Calculated properties

| formula | space group | case | method | remark | result |
|---|---|---|---|---|---|
| Tl2CO3 | C2/m | (001) surface, 6.4 Å film | HSE | - | specific surface energy 0.1 J m-2 |
| Ca<sub>2</sub>PtPd<sub>3</sub>Si<sub>4</sub> (calcium platinum palladium silicide) | P-4m2 | neutral calcium-on-palladium antisite (4-fold site), cell size N<sub>atoms</sub> = 40 | r²SCAN | - | mean radial shift ⟨Δr⟩ of the defect's first neighbours (negative if inward) 0.281 Å; largest atomic shift in the host crystal 0.285 Å |
| Mn<sub>2</sub>Ag<sub>13</sub>Bi<sub>6</sub>O<sub>18</sub> (manganese silver bismuth oxide) | R3m | two widely spaced dopants | r²SCAN | doubtful: it includes the strain energy of another functional's geometry | E<sub>int</sub> of the pair (< 0 for attraction) 1.307 eV |
| SrCaS<sub>2</sub>O<sub>8</sub> | P-3m1 | chlorine atom occupying an oxygen lattice site (1-fold site), substituted fraction x = 1/24 | r²SCAN | - | total spin magnetic moment of the cell 1 μB; largest local magnetic moment (spin contribution) 0.262 μB |
| Sc2ZrNiAu2Al3 | Amm2 | (010) surface, 18.7 Å film | r²SCAN | - | nearest-neighbor distance averaged over all atoms 2.639 Å; vertical distance between the film's topmost and bottommost nuclei 17.16 Å; minimum nearest-neighbour distance 2.455 Å |
| Ca<sub>6</sub>Pd<sub>5</sub>Ag intermetallic | Cmmm | neutral vacant palladium site (site 3 of 3), 36-atom cell, μ<sub>i</sub> = μ<sub>i</sub>(pure element) | optB88-vdW | doubtful: it includes the strain energy of another functional's geometry | formation energy 1.5 eV |
| ordered W<sub>0.75</sub>Mo<sub>0.25</sub> | P4/nmm | (100)-oriented surface, 4.7-Å-thick slab | r²SCAN | - | nearest-neighbor distance averaged over all atoms 2.577 Å; vertical distance between the film's topmost and bottommost nuclei 3.038 Å; minimum nearest-neighbour distance 2.307 Å |
| Y<sub>8</sub>As<sub>3</sub>Te<sub>4</sub>Se | R-3m | neutral vacant arsenic site, 32-atom cell, μ<sub>i</sub> = μ<sub>i</sub>(pure element) | r2SCAN+SOC | doubtful: it includes the strain energy of another functional's geometry | formation energy 4.5 eV |